DFT results

Calculations on Hf(0001) on ZrO2(110) (polar orthorhombic hafnia structure) with r²SCAN+rVV10 yield a film–substrate separation of 1.11 Å.